Formula  Symmetry  Functional  T_N (fit to magnetic configurations) [K]  experiment
R-phase FeBiO₃  -  r2SCAN+U fit to orders, Monte Carlo  544  Néel temperature 370 °C (G-type)
tetragonal PtCo₂S₃  P4̄m2  r2SCAN+rVV10 fit to orders, Monte Carlo  432  -